{"formula": "bare β-Si3N4(10-10)", "case": "surface N atom (bonded to 2 Si, and to Zn of the adsorbate; level with the adsorbate-free surface's top heavy atom; one of 2 alike) beside intact adsorbed ZnEt2, coverage 0.76 per nm²", "xc": "r2SCAN+rVV10", "remark": "at best metastable, as a reacted form is lower", "shortest N–Si bond length [angstrom]": 1.64, "d_max(N–Si) [angstrom]": 1.65, "N–Zn bond length to the adsorbate [angstrom]": 2.16}